Q: What does r²SCAN + Landauer transport give for W at the Σ3 (112)[1-10] symmetric tilt grain boundary (coherent twin) in bcc Mo (substituting for Mo, 8.22 solute atoms per nm²) (remark: this method missed its lab check on pure metals' clean boundaries; the solute hardly binds there; the solute's site lies off the boundary plane; may not be converged)?
A: The segregation-induced change in GB specific resistance is 0.048 fΩ m², the RA is 0.708 fΩ m², the electron reflection coefficient R (mean) is 45.9 % and the areal Landauer conductance is 0.6480 ×10¹⁵ S/m².

Task: estimate the LAK + Landauer transport result for interstitial O at the asymmetric 53° grain boundary (12 -10 -2 3)/(-4 -6 10 13) in hcp Ru (ML-potential energy ranking 12 of 161 (1 = lowest energy), solute loading 0.77 atoms per nm²) (remark: the same calculation in r2SCAN missed its lab check on pure metals' clean boundaries; it moved off that site as it relaxed).
Answer: segregation-induced change in GB specific resistance 0.017 fΩ m², RA 0.812 fΩ m², ⟨R⟩ from the (12 -10 -2 3) grain side 52.8 %, ⟨R⟩ from the (-4 -6 10 13) grain side 59.9 % and areal Landauer conductance 0.6934 ×10¹⁵ S/m²

Q: What does r²SCAN + Landauer transport give for Zn solute at the fcc Cu Σ3 (111)[1-10] STGB (coherent twin) (substituted for Cu, areal solute concentration 3.01 atoms/nm²) (remark: this method missed its lab check on pure metals' clean boundaries; the solute hardly binds there; the solute's site lies off the boundary plane; may not be converged)?
A: The segregation-induced change in GB specific resistance is 0.0031 fΩ m², the RA is 0.0282 fΩ m², the electron reflection coefficient R (mean) is 3.05 % and the areal Landauer conductance is 1.082 ×10¹⁵ S/m².